Computed values

With rev-vdW-DF2, we obtain for WRe<sub>2</sub>S<sub>2</sub>Se<sub>4</sub> (space group P3m1) a formation energy from the elements of -0.36 eV atom⁻¹.
Calculations on LaAg<sub>2</sub>SbO<sub>2</sub>Se<sub>2</sub> (space group P4mm) with r2SCAN yield a V/N of 19.2 Å³ per atom.
Calculations on VNb2Si2C5 (space group P3m1) with vdW-DF2 yield a N(E) within ~0.2 eV of E<sub>F</sub> of 0.657 states/eV per atom.
Calculations on V<sub>2</sub>CoNiSi<sub>2</sub> (space group P-4m2) with optB88-vdW yield a calculated electronic band gap of 0.00 eV.
With MACE-MPA-0 (machine-learned potential), we obtain for Zn<sub>2</sub>SbTi<sub>3</sub>O<sub>8</sub> (space group R-3m) (under biaxial strain of -1% in the (10-10) plane) an E<sub>strain</sub> of 1.344 meV/atom and an average in-plane stress (σ<sub>xx</sub> + σ<sub>yy</sub>)/2 (tensile > 0) of -1.804 GPa.
Calculations on Yb<sub>3</sub>PbC (space group Pm-3m) with PBEsol (remark: without LO-TO splitting) yield a maximum zone-center phonon frequency (no LO-TO splitting) of 339 cm^-1.
With r2SCAN, we obtain for Y4Li2InGa (space group R-3m) a N(E) within ~0.2 eV of E<sub>F</sub> of 0.680 states/eV per atom.
Calculations on CoCuBi (space group F-43m) with LDA yield a magnetic moment of 0.00 Bohr magnetons per atom.
With SevenNet-l3i5 (machine-learned potential), we obtain for Ti6InSn (space group Pm-3) a polycrystalline P-wave velocity of 5.040 km s⁻¹, a transverse sound velocity v<sub>t</sub> of the polycrystalline aggregate of 2.075 km s⁻¹ and a Debye temperature derived from elastic moduli of 266.7 K.
Calculations on MoCaSe₄ (space group I4₁/a) with PBEsol yield a V/N of 26.6 Å³ per atom.
With rev-vdW-DF2, we obtain for Zr4S5Se2Te (space group P3m1) a formation energy from the elements of -1.35 eV atom⁻¹.
Calculations on VB (space group I4<sub>1</sub>/amd) (at 10 GPa) with PBEsol yield a N(E) within ~0.2 eV of E<sub>F</sub> of 0.318 states/eV per atom.